DFT results

## ZnCdTeBr₂ in Imm2, orthorhombic
r2SCAN results
bulk modulus K: 13 GPa